Simulation summary

A surface Hf atom (bonded to 5 O, and to 2 F of the adsorbate; 0.9 Å below the adsorbate-free surface's top heavy atom) beside intact adsorbed MoF6 on bare monoclinic-phase HfO₂ (001) substrate (adsorption density 0.95 nm⁻²) was studied in PBEsol ΔSCF on r²SCAN+rVV10 geometries (remark: its lab check passed, but had no case like this; the surface is metastable, as it has a lower form; partly dissociated, with a bond stretched by over 18%; its calibration, in a metal, may not carry over; at best metastable, as a reacted form is lower; a bond of the surface opens; less sure for a transition metal in a compound), where its core-level Hf 4f7/2 binding energy (from the vacuum level of the adsorbate-free surface, calibrated to one measured line) equals 22.25 eV.